Simulation summary

LDA gives a cobalt dopant on a titanium site in titanium sulfide TiS3 (P2_1/m) (1-in-8 replacement) (remark: doubtful: the moment doesn't fit the electron count, so bands are partly filled on this k-mesh) a total spin moment ms of the cell of 0.670 Bohr magnetons and a largest on-site spin moment of 0.292 Bohr magnetons.
HSE12s predicts that the calcium bismuth tin oxide CaBi2SnO6 (R3) has a theoretical width of the largest electronic gap close to EF of 4.341 eV and a theoretical highest occupied to lowest unoccupied eigenvalue gap of 4.341 eV.
r2SCAN+rVV10 gives Sn substituting for Nb in CrNbCN (R3m) (1 in 7) a density of electronic states g(E) within roughly 0.4 eV on either side of the Fermi level of 0.196 states/eV per atom, a degree of spin polarisation around EF of -47.56 %, a total spin moment ms of the cell of 15 Bohr magnetons and a largest on-site spin moment of 2.377 Bohr magnetons.
AM05 gives Sr4Ca3Au2 intermetallic (C2/m) (remark: without LO-TO splitting) a maximum zone-center phonon frequency (no LO-TO splitting) of 187 1/cm.
PBEsol+DMFT gives the (100) surface of Co3PtNi2 (C2/m) (11.4 Å film) a maximum long-time d-shell magnetic moment in the paramagnetic phase of 1.579 Bohr magnetons, a largest instantaneous d-shell magnetic moment of 1.887 Bohr magnetons and a quasiparticle mass enhancement of 3.212.
optB86b-vdW predicts that ZnGa4As4S (R3m) has a theoretical electronic band gap of 0.42 eV.
BEEF-vdW gives Au3Cu2 intermetallic (I4/mmm) a density of electronic states g(E) within roughly 0.2 eV on either side of the Fermi level of 0.294 states/eV per atom.
GGA-PBEsol predicts that CaMgAu2 intermetallic (R-3m) has a C13 of 34.77 GPa, a C33 of 34.29 GPa, a C44 of 27.34 GPa, a νH of 0.284, a polycrystalline longitudinal elastic wave velocity vl of 2.923 km s⁻¹ and a shear sound speed (polycrystalline) of 1.606 km s⁻¹.
MACE-MPA-0+D3(BJ) (machine-learned potential) gives the CaAg2GeS4 (100) surface (I222) (slab thickness = 13.5 Å) a surface energy γ of 0.41 J/m².
r2SCAN+D3(BJ) predicts that a two-dimensional crystal of ordered Zr0.75Ti0.25Se2 (R-3m) (1 monolayer) has a formation energy from the elements of -1.40 eV atom⁻¹.
HSE06 predicts that the (10-10) surface of Sr3RhIn3Sn2 (P-62m) (13.3 Å film) has a theoretical electronic band gap of 0.00 eV.
r²SCAN predicts that CdGa2GeN4 (I-42m) has a G_Hill of 91.02 GPa, an aggregate Young's modulus Y (VRH) of 233.6 GPa, a C11 of 261.5 GPa, a C12 of 139.3 GPa, a C13 of 146.0 GPa and a C33 of 233.1 GPa.